Computed values

Ag4NiCo2MnO8 (P2/m); r²SCAN+U; mean atomic volume 11.3 Å³/atom
Ca2CuNi2V3O12 (C2/c); r²SCAN+U; mean atomic volume 11.8 Å³/atom
HgTe2 (P-4m2); r²SCAN+rVV10; mean atomic volume 31.6 Å³/atom
dipotassium pentaselenide (K2Se5) (P212121); r²SCAN+rVV10; mean atomic volume 29.0 Å³/atom